compound & symmetry & case & functional & result \\
\hline
AsS$_{2}$Sc$_{3}$Se$_{4}$ & Cm, monoclinic & +0.75% uniaxial strain along [010] & r²SCAN+D3(BJ) & longest distance from As to its first shell of neighbours 2.526 Å; mean transverse strain -0.175 % \\
AsGaIn$_{3}$P$_{3}$ & Pm, monoclinic & at 4 GPa & HSE06 & longest distance from As to its first shell of neighbours 2.591 Å; change in volume -4.999 % \\